Simulation summary

reduced-density amorphous InGaZnO₄ (ρ = 5.53 g cm⁻³), O atom (bonded to 1 Ga and 3 Zn; 3.64 Å from the defect) at an O vacancy holding one H (charge +1; as H on metal; the missing O was bonded to 1 Ga and 2 Zn; nearest metals Zn at 2.1 Å, Ga at 2.2 Å, Zn at 2.5 Å, Zn at 3.3 Å and Ga at 3.8 Å) by DFT (r2SCAN) (remark: such values missed their lab check; a learned potential made the glass; includes a lasting rearrangement of the glass) → quadrupole coupling C_Q of ¹⁷O 2.06 MHz, field-gradient asymmetry η 0.58
amorphous In-Ga oxide (In:Ga = 1:2), O atom (bonded to 1 In and 2 Ga; 2.81 Å from the defect) at an O vacancy holding two H (charge 0; as two H on metals; the missing O was bonded to 4 Ga; nearest metals Ga at 1.6 Å, Ga at 2.1 Å, Ga at 2.3 Å, Ga at 2.3 Å and Ga at 3.2 Å) by HSE06 on r²SCAN geometries (remark: such values missed their lab check; a learned potential made the glass) → quadrupole coupling C_Q of ¹⁷O 5.36 MHz
amorphous In-Ga oxide (In:Ga = 2:1), O atom (bonded to 1 In and 2 Ga; 2.46 Å from the defect) at interstitial H (charge -1; as H on metal; nearest metals Ga at 1.8 Å, In at 1.8 Å, In at 2.9 Å, Ga at 3.0 Å and Ga at 3.3 Å) by LAK on r²SCAN geometries (remark: such values missed their lab check; a learned potential made the glass; usually not the lowest form at this charge) → quadrupole coupling C_Q of ¹⁷O 2.34 MHz
amorphous In-Ga-Zn oxide (In:Ga:Zn = 1:1:2), O atom (bonded to 1 In and 3 Zn; 3.57 Å from the defect) at an O vacancy (charge +2; the missing O was bonded to 1 In, 1 Ga and 2 Zn; nearest metals Zn at 1.7 Å, In at 2.3 Å, Ga at 2.5 Å, Zn at 3.1 Å and Zn at 3.3 Å) by HSE06 on r²SCAN geometries (remark: such values missed their lab check; a learned potential made the glass; includes a lasting rearrangement of the glass) → quadrupole coupling C_Q of ¹⁷O -1.75 MHz
amorphous mixed oxide of indium, gallium and zinc in the atomic proportions 4:2:3, O atom (bonded to 1 In, 2 Ga and 1 Zn; 2.77 Å from the defect) at interstitial H (charge +1; as a hydroxyl; nearest metals In at 2.7 Å, Ga at 2.7 Å, In at 2.8 Å, In at 2.8 Å and Ga at 3.2 Å) by HSE06 on r²SCAN geometries (remark: such values missed their lab check; a learned potential made the glass) → quadrupole coupling C_Q of ¹⁷O 3.67 MHz
amorphous mixed oxide of indium, gallium and zinc in the atomic proportions 1:3:6, O atom (bonded to 1 In, 1 Ga and 1 Zn; 2.96 Å from the defect) at interstitial H (charge -1; as a hydroxyl; nearest metals Ga at 2.3 Å, Zn at 2.4 Å, Zn at 2.5 Å, Zn at 2.6 Å and Zn at 2.6 Å) by DFT (r2SCAN) (remark: such values missed their lab check; a learned potential made the glass; metals trap two of the electrons, and in HSE06 such forms are almost never as stable as charge +1; includes a lasting rearrangement of the glass) → quadrupole coupling C_Q of ¹⁷O 6.69 MHz, field-gradient asymmetry η 0.27
amorphous-phase Ga₂O₃, O atom (bonded to 3 Ga; 2.52 Å from the defect) at an O vacancy (charge +2; the missing O was bonded to 3 Ga; nearest metals Ga at 2.2 Å, Ga at 2.4 Å, Ga at 2.7 Å, Ga at 3.4 Å and Ga at 3.5 Å) by HSE06 on r²SCAN geometries (remark: such values missed their lab check; a learned potential made the glass) → quadrupole coupling C_Q of ¹⁷O 4.94 MHz